Crystal, Symmetry, System, Method, Remark, Result
Ni₅Al₃, Cmmm, "vacancies created by randomly removing Al atoms, defect site fraction 6.2/100 overall, 17% on Al sites, spin-polarized with FM initial guess", r2SCAN on PBEsol geometries, this functional tends to overestimate metals' moments, density of states at the Fermi level 0.38 states/(eV atom)
nickel monosilicide, Pnma, "freestanding 3 nm (010) film, slab of 18 atomic layers, ordered H adlayer (3.5 atoms/nm²) on the top surface", r2SCAN meta-GGA, -, density of states at the Fermi level (per atom of the conductor) 0.266 states/(eV atom)
Ni3Al, Pm-3m, "randomly placed interstitial O atoms, 12.0 per 100 lattice sites, begun with parallel moments", r2SCAN on PBEsol geometries, "any ferromagnetism of this host is weak, and may not be real; this functional tends to overestimate metals' moments", density of states at the Fermi level 0.70 states/(eV atom)
Al₂Ti, Cmmm, "titanium atoms randomly occupying aluminum lattice sites, defect site fraction 6.2/100 overall, 9% on Al sites, spin-polarized with FM initial guess", DFT (PBEsol), relaxed without spin, density of states at the Fermi level 0.66 states/(eV atom)